Calculated properties

bare Cu(100) substrate, ordered monolayer of the phosphonic acid C18H39O3P (R-PO(OH)2 → RPO3* + H2, R = octadecyl), coverage 5.26 molecules nm⁻², 2 per surface cell by r2SCAN+rVV10 on rev-vdW-DF2 geometries (remark: not checked against measurements) → reaction energy per molecule (from the uncoated surface and the gas, negative if favourable) -2.27 eV, work function of the uncoated surface 4.66 eV